First-principles data

With LDA, we obtain for 1T-NbTe2 in P-3m1, trigonal (remark: doubtful: it includes the strain energy of another functional's geometry) a heat of formation of -0.42 eV/atom.
With r2SCAN+rVV10, we obtain for SnGeO2 in Pmn2_1, orthorhombic (remark: doubtful: it includes the strain energy of another functional's geometry) a heat of formation of -1.28 eV/atom.